Task: estimate the r²SCAN result for CaTi2Pt2 in I4/mmm.
Answer: electric field gradient (EFG) V<sub>zz</sub> at calcium nuclei 1.69 ×10²¹ V/m², Ca quadrupolar asymmetry parameter η<sub>Q</sub> 0.00, absolute value of the nuclear quadrupole coupling constant of calcium 1.66 MHz, Ca NQR frequency ν<sub>NQR</sub> (highest line) 0.357 MHz, electric field gradient (EFG) V<sub>zz</sub> at titanium nuclei 3.36 ×10²¹ V/m² and Ti quadrupolar asymmetry parameter η<sub>Q</sub> 0.00

Q: What does r²SCAN give for PbNb<sub>3</sub>S<sub>6</sub> in No. 193?
A: The resistivity–mean free path product along the worst axis is 732 ×10⁻¹⁶ Ω m².